Cs<sub>2</sub>O<sub>8</sub>IBr (space group No. 119) was studied in SG4 (remark: doubtful: the cell and its end members may not have kept one structure), where its formation energy referenced to the I41/amd phases of CsO<sub>4</sub>Br and CsO<sub>4</sub>I equals 0.915 meV per atom.